Formula, Symmetry, System, Theory, Remark, Result
Ti2Co3Al, "P4/mmm, #123", -, DFT-PBEsol, -, magnetic moment 0.31 μB/atom
PdInAgCu, "P4mm, #99", -, MS-PBEl, -, atomic volume 16.2 Å³/atom
BaRuAs, "P4/nmm, #129", biaxially strained by +2% in the (001) plane, DFT-HSE06, -, calculated E_gap 0.00 eV
SrYAgSe3, Cmcm, -, HISS, -, calculated E_gap 2.56 eV
Ca2Sc6O, Fm-3m, -, DFT-PBEsol, without LO-TO splitting, top zone-centre optical mode 322 cm⁻¹
Mg2ScZn6, "P6/mmm, #191", -, DFT (LDA), -, ΔHf -0.19 eV atom⁻¹
Pb4GeSn3, "Cmm2, #35", "uniaxial [001] strain of +3.6%, laterally clamped", PET-MAD-S 1.6 (machine-learned potential), without LO-TO splitting, top zone-centre optical mode 191 cm⁻¹
In3Ga2AsSb4, R3m, -, DFT-PBEsol, -, C44 21.57 GPa; νH 0.288; Vickers hardness (empirical model) 3.554 GPa; polycrystalline longitudinal elastic wave velocity vl 3.747 km s⁻¹; vt (polycrystal) 2.046 km s⁻¹; θD from elastic constants 216.5 K
La5YAu4Cd2, "I4mm, #107", -, MACE-MPA-0 (machine-learned potential), -, incompressibility 57 GPa
Sc2NiIn, "P4/mmm, #123", -, DFT-PBEsol, -, ΔHf -0.51 eV atom⁻¹
Si3CGe2, I-4m2, -1.2% uniaxial strain along [110], DFT-r2SCAN, -, lowest zone-center optical phonon frequency (negative if imaginary) 99.59 cm⁻¹
Cu3PSe4, "P-43m, #215", "under biaxial strain of +1% in the (001) plane, other dimensions fixed", DFT-r2SCAN, -, lowest zone-center optical phonon frequency (negative if imaginary) 59.36 cm⁻¹